At the HSE06//r²SCAN+rVV10 level, Ge(111), with one H on each top Ge atom, after replacing 2.4 H per nm² by Cl (1.25 nm² cell) (remark: r2SCAN+rVV10 missed its lab check on level shifts) shows a valence band edge of the top half of the slab, referenced to the vacuum level of -5.56 eV and a LUMO energy of the top half of the slab with respect to the vacuum level of -4.40 eV.